DFT results

[r2SCAN+rVV10] titanium tin oxide Ti2SnO6 (space group P4_2/mnm): density = 5.26 g/cm³, energy above competing phases = 35 meV/atom, cohesive energy = 6.25 eV/atom
[r2SCAN] intermetallic NbMn2Ni9 (space group P4/mmm): density = 8.78 g/cm³, energy above competing phases = 15 meV/atom, cohesive energy = 4.76 eV/atom, states at Fermi level = 0.51 per eV per atom
[r2SCAN] intermetallic HfZrW4 (space group F-43m): density = 15.20 g/cm³, energy above competing phases = 0 meV/atom, cohesive energy = 7.49 eV/atom, states at Fermi level = 0.37 per eV per atom
[r2SCAN] zinc beryllium telluride ZnBe2Te3 (space group Imm2): density = 5.26 g/cm³, energy above competing phases = 10 meV/atom, cohesive energy = 3.13 eV/atom